Ga2BN2As (No. 44) by vdW-DF-cx => mean electron mass 0.17 electron masses
Mg2Cd2HgS5 (No. 1) by r²SCAN => lattice constant a 4.110 Å, lattice constant b 5.778 Å, lattice constant c 10.85 Å
In8P6AsSb (No. 38) by GGA-PBEsol => calculated gap between filled and empty levels 0.000 eV
LaScV2O8 (I-4m2) by GGA-PBEsol => shear modulus (Hill average) 41.99 GPa, Young's modulus (Hill average) 113.5 GPa, highest zone-centre vibration of the computed cell 892.0 cm⁻¹, energy of mixing from LaVO4 and ScVO4 in the I41/amd structure 60.66 meV/atom, Poisson's ratio (Hill average) 0.352, longitudinal speed of sound in a polycrystal 6.524 km/s
Sn6GeSi5 (No. 6) by HSE => density of states within about 0.4 eV of the Fermi level 0.027 states/eV per atom
La3CrAlS7 (No. 173), neutral point defect V_S (site 3 of 3), 24-atom cell, from the pure elements by r²SCAN (remark: doubtful: the cells may differ in a second way, such as a distortion that only some of them made, so their differences needn't come from the stated change) => defect formation energy 3.87 eV
Ge2Bi2Te5 (No. 1), neutral point defect Bi_Te (site 5 of 10), 36-atom cell, from the pure elements by HSE (remark: doubtful: it includes the strain energy of another functional's geometry) => defect formation energy 1.14 eV
ZrCr6Ge6 (No. 191) by LDA => density of states within about 0.4 eV of the Fermi level 0.866 states/eV per atom
Zr2VSi2(100) surface (No. 127), 9.9 Å film by GGA-PBEsol => net moment 0.30 μB per atom
Sr3Zn2Sn2 (No. 71) by GGA-PBEsol => energy of formation -0.52 eV per atom
Ba2Zn2Se3S (No. 6) by GGA-PBEsol => elastic Debye temperature 184.1 K
ScMnRuSi2 (No. 119) by HSE (remark: doubtful: it includes the strain energy of another functional's geometry) => energy of formation -0.72 eV per atom